Task: estimate the r2SCAN+U result for triclinic copper nickel oxide Cu₃NiO₄ [P1̄].
Answer: average volume per atom 10 A^3/atom

Q: What does r2SCAN+rVV10 give for HfSn2O6 [P21/c]?
A: The average volume per atom is 12 A^3/atom.

Q: What does r2SCAN+U give for Fe5In3O12 [P63/mmc]?
A: The average volume per atom is 12 A^3/atom.

Task: estimate the r2SCAN+U result for orthorhombic AlBMnO₅ [Pnma].
Answer: average volume per atom 9 A^3/atom

Task: estimate the r2SCAN+rVV10 result for RuNb2O7 [P1].
Answer: average volume per atom 12 A^3/atom

Task: estimate the r2SCAN meta-GGA result for orthorhombic strontium zinc molybdenum nitride SrZn₂MoN₄ [Pmn2₁].
Answer: average volume per atom 14 A^3/atom

Q: What does optB86b-vdW give for InSnTe [R-3m]?
A: The average volume per atom is 36 A^3/atom.

Task: estimate the r2SCAN meta-GGA result for orthorhombic molybdenum nitride Mo₃N₄ [Pbcn].
Answer: average volume per atom 11 A^3/atom